[r2SCAN ΔSCF] MIM structure with a monoclinic ZrO2(010) dielectric, TiN(001) electrodes and 5.5 × 10¹⁴ cm⁻² of excess O, added O atom (bonded to 6 Ti at 2.16 to 2.27 Å; 4.3 Å into the electrode from the electrode's outer plane) at O on N's site (4.3 Å into the electrode from the electrode's outer plane) in a stack (remark: atoms' shifts narrowly missed their lab check; one small model of the interface): BE(O 1s) from the Fermi level after calibration against a single measured line = 531.32 eV
[PBEsol ΔSCF on r2SCAN+rVV10 geometries] dimerized Si(100) (2×1) fully covered by OH/H pairs, one per dimer, with the OH groups in line along one side of the row, O atom (in CH2O2; bonded to H and C) of reacted HCOOH (inserted into a surface Si-Si bond), coverage 0.85 per nm² (remark: other products may be lower): O 1s core-electron binding energy (CEBE) from the adsorbate-free substrate's vacuum level on a scale anchored to one measured line = 537.46 eV
[PBEsol ΔSCF on r2SCAN+rVV10 geometries] α-cristobalite SiO2(101) with 4.9 single silanols per nm², surface O atom (bonded to Si, and to Hf of the adsorbate; 0.1 Å above the adsorbate-free surface's top heavy atom) beside the adsorbed product of the step O-Hf(MeCp)2(OMe)* → O-HfH(MeCp)2* + H2C=O (earlier: Hf(MeCp)2Me(OMe) binds at O-H and loses Me as CH4), coverage 0.61 per nm² (remark: its lab check passed, but had no case like this; the product may have lower forms): O 1s core-electron binding energy (CEBE) from the adsorbate-free substrate's vacuum level on a scale anchored to one measured line = 536.63 eV, O 1s CLS relative to the substrate component = -1.31 eV
[PBEsol ΔSCF on HSE06 geometries] HfO2-on-germanium system with (001) substrate orientation, mean line of the regular O atoms inside the amorphous HfO2 in a stack (remark: one small model of the interface): B.E. of the O 1s photoelectron line w.r.t. E_v of Ge, after calibration to one measured line = 529.93 eV
[r2SCAN ΔSCF on r2SCAN+rVV10 geometries] bare m-ZrO2(-111) surface, O atom (in C5H7O2; bonded to C, and to Zr of the surface; one of 2 alike) of reacted acetylacetone (enol) (split into C5H7O2 (on Zr) and H (on O)), coverage 0.75 per nm² (remark: its lab check passed, but had no case like this; other products may be lower): O 1s core-electron binding energy (CEBE) from the adsorbate-free substrate's vacuum level on a scale anchored to one measured line = 536.57 eV, O 1s CLS relative to the substrate component = 1.42 eV, initial-state component of the O 1s binding energy shift with respect to the substrate line = 0.54 eV, O 1s final-state shift vs. the substrate line = 0.88 eV
[PBEsol ΔSCF on r2SCAN+rVV10 geometries] GaN(0001) with 75% OH and 25% H2O on the top-layer Ga sites, surface O atom (bonded to H and Ga; accepting an H bond from O; 0.1 Å below the adsorbate-free surface's top heavy atom) beside the adsorbed product of the step O-H* + HfCl4 → O-HfCl3* + HCl, coverage 0.95 per nm² (remark: its lab check passed, but had no case like this; the slab has an unscreened polarization field; the surface is metastable, as it has a lower form; the slab's own field lowers the top's lines by roughly 0.2 eV against the substrate's; the product may have lower forms): O 1s core-electron binding energy (CEBE) from the adsorbate-free substrate's vacuum level on a scale anchored to one measured line = 536.07 eV
[r2SCAN ΔSCF on r2SCAN+rVV10 geometries] hydroxylated monoclinic HfO2(-111) surface (2.3 terminal OH/nm², 2.3 bridging OH/nm²), surface O atom (bonded to 2 Hf, and to Si of the adsorbate; 0.6 Å below the adsorbate-free surface's top heavy atom) beside the adsorbed product of the step O-H* + SiMe3(NMe2) → O-SiMe3* + HNMe2, coverage 0.76 per nm² (remark: its lab check passed, but had no case like this; the product may have lower forms): O 1s core-electron binding energy (CEBE) from the adsorbate-free substrate's vacuum level on a scale anchored to one measured line = 536.08 eV, O 1s CLS relative to the substrate component = 0.88 eV, initial-state component of the O 1s binding energy shift with respect to the substrate line = 0.25 eV, O 1s final-state shift vs. the substrate line = 0.63 eV
[r2SCAN ΔSCF] W(110)/a-Al2O3/W(110), O atom (bonded to 1 Al at 1.83 Å and 2 W at 2.02 to 2.08 Å; 1.5 Å into the amorphous Al2O3 from the electrode's outer plane) in a stack (remark: atoms' shifts narrowly missed their lab check; one small model of the interface; the stack has a lower, rebuilt form; the oxide's binding energies are probably too high): BE(O 1s) from the Fermi level after calibration against a single measured line = 530.62 eV
[HSE06 ΔSCF on r2SCAN+rVV10 geometries] hydroxylated alpha-phase Al2O3 (0001) with 15.3 × 10¹⁴ bridging OH groups per cm², O atom (in a molecule with no bond to the surface; bonded to C; accepting 3 H bonds from O) of intact adsorbed hexafluoroacetylacetone (enol), coverage 0.73 per nm² (remark: its lab check passed, but had no case like this; at best metastable, as a reacted form is lower; less sure, as electrons probably drifted into a level that the hole pulls down; a charge-transfer final state, so the main line may lie higher): O 1s core-electron binding energy (CEBE) from the adsorbate-free substrate's vacuum level on a scale anchored to one measured line = 537.48 eV, O 1s CLS relative to the substrate component = 3.33 eV
[RPBE ΔSCF on r2SCAN+rVV10 geometries] gaseous tris(acetylacetonato)aluminium (Al(acac)3), O atom (bonded to C and Al; one of 6 alike), isolated molecule (remark: its lab check passed, but lacked some of these elements): O 1s XPS binding energy on the vacuum scale with single-line experimental calibration = 536.69 eV, O 1s BE shift from O with 2 bonded H neighbors in H2O vapor = -3.21 eV
[RPBE ΔSCF on r2SCAN+rVV10 geometries] adsorbate-free Cu(111), O atom (in OS; bonded to S, and to Cu of the surface) of reacted SOCl2 (split into OS (on Cu) and 2 × Cl (on Cu)), coverage 1.14 per nm² (remark: other products may be lower): O 1s core-electron binding energy (CEBE) from E_F on a scale anchored to one measured line = 529.51 eV
[PBEsol ΔSCF on r2SCAN+rVV10 geometries] adsorbate-free Ru(0001), O atom (bonded to C, and to Ru of the surface) of intact adsorbed tBuCOOH, coverage 0.99 per nm² (remark: its lab check passed, but had no case like this): O 1s core-electron binding energy (CEBE) from E_F on a scale anchored to one measured line = 532.19 eV
[r2SCAN ΔSCF on r2SCAN+rVV10 geometries] O-covered Ir(111) (0.25 ML, fcc sites, 2×2), surface O atom (bonded to H, and to Si of the adsorbate; 1.7 Å above the adsorbate-free surface's top heavy atom) beside reacted SiH3(NiPr2) (split into C6H14NSi (on Ir and O), 2 × H (on Ir) and OH (with O from the slab, with no bond to the surface)), coverage 0.98 per nm² (remark: its lab check passed, but had no case like this; other products may be lower): O 1s core-electron binding energy (CEBE) from E_F on a scale anchored to one measured line = 531.14 eV
[r2SCAN ΔSCF] amorphous HfO2/amorphous SiO2 stack sandwiched between TiN(001) electrodes with 1.7 additional oxygen atoms/nm², O atom (bonded to 2 Si at 1.62 Å with an angle of 128°; 4.3 Å into the amorphous SiO2 from the electrode's outer plane) in a stack (remark: atoms' shifts narrowly missed their lab check; one small model of the interface; the oxide's binding energies are probably too high): BE(O 1s) from the Fermi level after calibration against a single measured line = 532.55 eV
[HSE06 ΔSCF on r2SCAN+rVV10 geometries] pristine MgO (100) facet, O atom (in C2H3O2; bonded to C, and to Mg of the surface; accepting an H bond from O; one of 2 alike) of reacted acetic acid (split into C2H3O2 (on Mg) and H (on O)), coverage 0.71 per nm² (remark: other products may be lower): O 1s core-electron binding energy (CEBE) from the adsorbate-free substrate's vacuum level on a scale anchored to one measured line = 535.97 eV, O 1s CLS relative to the substrate component = 2.27 eV
[HSE06 ΔSCF on r2SCAN+rVV10 geometries] pristine GaAs (110) facet, O atom (bonded to H and C, and to Ga of the surface) of intact adsorbed EtOH, coverage 0.74 per nm² (remark: its lab check passed, but had no case like this): O 1s core-electron binding energy (CEBE) from the adsorbate-free substrate's vacuum level on a scale anchored to one measured line = 538.40 eV
[HSE06 ΔSCF] La-doped HfO2/SiO2 on Si(001), mean line of the regular O atoms inside the amorphous SiO2 on the channel's lower face in a stack (remark: one small model of the interface; includes this model's interface dipole): B.E. of the O 1s photoelectron line w.r.t. E_v of Si, after calibration to one measured line = 531.92 eV
[HSE06 ΔSCF on r2SCAN+rVV10 geometries] pristine AlN (10-10) facet, O atom (bonded to C, and to Al of the surface) of intact adsorbed acetylacetone (enol), coverage 1.08 per nm² (remark: its lab check passed, but had no case like this; at best metastable, as a reacted form is lower): O 1s core-electron binding energy (CEBE) from the adsorbate-free substrate's vacuum level on a scale anchored to one measured line = 536.25 eV
[r2SCAN ΔSCF on r2SCAN+rVV10 geometries] TiN(111), with a full layer of O in the places of the next N, and H on one O in three, O atom (in CH3O3S, which has no bond to the surface; bonded to S; accepting an H bond from O; one of 3 alike) of reacted MeSO3H (split into CH3O3S (with no bond to the surface) and H (on O)), coverage 1.08 per nm² (remark: its lab check passed, but had no case like this; an idealized termination; other products may be lower; the hole is probably overscreened in this small cell): O 1s core-electron binding energy (CEBE) from E_F on a scale anchored to one measured line = 531.99 eV
[HSE06 ΔSCF on r2SCAN+rVV10 geometries] hydroxylated cubic bixbyite Y2O3(111) (3.1 bridging OH/nm²), surface O atom (bonded to Y, and to Mo of the adsorbate; 1.0 Å above the adsorbate-free surface's top heavy atom) beside the adsorbed product of the step O-H* + MoO2Cl2 → O-MoO2Cl* + HCl, coverage 0.52 per nm² (remark: its lab check passed, but had no case like this; the product may have lower forms; less sure, as electrons probably drifted into a level that the hole pulls down): O 1s core-electron binding energy (CEBE) from the adsorbate-free substrate's vacuum level on a scale anchored to one measured line = 535.87 eV, O 1s CLS relative to the substrate component = 3.06 eV
[r2SCAN ΔSCF on r2SCAN+rVV10 geometries] adsorbate-free Mo(110), O atom (bonded to 3 Mo of the surface) of reacted CO2 (split into O (on Mo) and CO (on Mo)), coverage 0.89 per nm² (remark: other products may be lower): O 1s core-electron binding energy (CEBE) from E_F on a scale anchored to one measured line = 530.27 eV
[r2SCAN ΔSCF] amorphous Al2O3 capacitor with TaN(001) electrodes and 4.8 excess O atoms per nm², O atom (bonded to 2 Al at 1.74 to 1.79 Å and 1 Ta at 2.09 Å; 1.9 Å into the amorphous Al2O3 from the electrode's outer plane) in a stack (remark: atoms' shifts narrowly missed their lab check; one small model of the interface; the stack has a lower, rebuilt form; the oxide's binding energies are probably too high): BE(O 1s) from the Fermi level after calibration against a single measured line = 531.62 eV
[HSE06 ΔSCF on r2SCAN+rVV10 geometries] (0001) face of hexagonal-phase La2O3 after hydroxylation, with OH at an areal density of 10.0 nm⁻², surface O atom (bonded to H and 2 La, and to Mo of the adsorbate; donating an H bond to O; 0.3 Å below the adsorbate-free surface's top heavy atom) beside the adsorbed product of the step O-H* + MoO2Cl2 → O-MoO2Cl* + HCl, coverage 0.83 per nm² (remark: its lab check passed, but had no case like this; one of several forms of this termination; the surface is metastable, as it has a lower form; the product may have lower forms; a little less sure, as it converged slowly): O 1s core-electron binding energy (CEBE) from the adsorbate-free substrate's vacuum level on a scale anchored to one measured line = 535.32 eV
[HSE06 ΔSCF on r2SCAN+rVV10 geometries] amorphous InGaZnO4 surface with OH at an areal density of 6.9 nm⁻², surface O atom (bonded to 2 Zn, and to Zr of the adsorbate; 0.2 Å below the adsorbate-free surface's top heavy atom) beside the adsorbed product of the step O-ZrCl3* + H2O → O-ZrCl2(OH)* + HCl (earlier: ZrCl4 binds at O-H and loses Cl as HCl), coverage 0.86 per nm² (remark: its lab check passed, but had no case like this; one small patch, and a learned potential made the glass; the surface is metastable, as it has a lower form; the product may have lower forms): O 1s core-electron binding energy (CEBE) from the adsorbate-free substrate's vacuum level on a scale anchored to one measured line = 534.85 eV, O 1s CLS relative to the substrate component = 0.32 eV
[LAK ΔSCF on r2SCAN geometries] amorphous Al2O3 between TiN(001) electrodes with 5.2 more O per nm², O atom (bonded to 4 Al at 1.79 to 2.16 Å; 3.9 Å into the amorphous Al2O3 from the electrode's outer plane) in a stack (remark: atoms' shifts narrowly missed their lab check; one small model of the interface; the stack has a lower, rebuilt form; the oxide's binding energies are probably too high): BE(O 1s) from the Fermi level after calibration against a single measured line = 531.80 eV
[PBEsol ΔSCF on r2SCAN+rVV10 geometries] hydroxylated wz-ZnO(0001) (5.6 μ-OH nm⁻²), surface O atom (bonded to H and 2 Zn; accepting an H bond from O; 0.1 Å above the adsorbate-free surface's top heavy atom) beside reacted HF (split into F (on Zn) and H (on O)), coverage 0.92 per nm² (remark: its lab check passed, but had no case like this; the slab has an unscreened polarization field; the slab's own field lowers the top's lines by roughly 0.2 eV against the substrate's; other products may be lower): O 1s core-electron binding energy (CEBE) from the adsorbate-free substrate's vacuum level on a scale anchored to one measured line = 534.80 eV, O 1s CLS relative to the substrate component = 1.27 eV
[r2SCAN ΔSCF on r2SCAN+rVV10 geometries] pristine CoSi2(111) terminated by a complete Si–Co–Si triple layer, O atom (bonded to C, and to Si of the surface; O-C 1.28 Å, O-surface Si 1.82 Å) of intact adsorbed W(CO)6, coverage 0.91 per nm² (remark: its lab check passed, but had no case like this; partly dissociated, with a bond stretched by over 18%; at best metastable, as a reacted form is lower): O 1s core-electron binding energy (CEBE) from E_F on a scale anchored to one measured line = 532.11 eV
[PBEsol ΔSCF on r2SCAN geometries] orthorhombic Hf0.5Zr0.5O2 between TiN(111) electrodes with 5.6 more O per nm², mean line of the regular O atoms 3 to 5.5 Å from the metal in the orthorhombic Hf0.5Zr0.5O2 in a stack (remark: one small model of the interface; the oxide has a head-to-head domain wall; the oxide's binding energies are probably too high): BE(O 1s) from the Fermi level after calibration against a single measured line = 531.77 eV
[HSE06 ΔSCF on r2SCAN+rVV10 geometries] hydroxylated anatase TiO2(001) surface (4.7 terminal OH/nm²), surface O atom (bonded to H and Ti, and to Zn of the adsorbate; donating an H bond to O; 0.1 Å below the adsorbate-free surface's top heavy atom) beside the adsorbed product of the step O-H* + ZnEt2 → O-ZnEt* + C2H6, coverage 0.78 per nm² (remark: its lab check passed, but had no case like this; the real surface's full reconstruction is left out; the product may have lower forms): O 1s core-electron binding energy (CEBE) from the adsorbate-free substrate's vacuum level on a scale anchored to one measured line = 536.60 eV, O 1s CLS relative to the substrate component = 0.85 eV
[RPBE ΔSCF on r2SCAN+rVV10 geometries] gaseous acetylacetone (enol) (Hacac), O atom (bonded to C; accepting an H bond from O), isolated molecule: O 1s XPS binding energy on the vacuum scale with single-line experimental calibration = 537.13 eV, O 1s BE shift from O with 2 bonded H neighbors in H2O vapor = -2.77 eV